β-silicon nitride (space group P6<sub>3</sub>/m), vacancy-H pair (V<sub>N</sub>–H<sub>i</sub>), charge -3, spin 1/2, on the N site with 3 Si at a mean 1.74 Å, about Cs symmetry, nucleus: N with 3 Si at 1.68 to 1.96 Å, 1.96 Å from the atom with the most spin, mean of 2 alike | PBEsol on HSE06 geometries | ¹⁴N isotropic hyperfine coupling constant 10.8 MHz | b(¹⁴N) in A∥ = a + 2b 0.93 MHz | ¹⁴N quadrupole coupling constant e²qQ/h -1.84 MHz | Voronoi spin population of the atom 0.023 electrons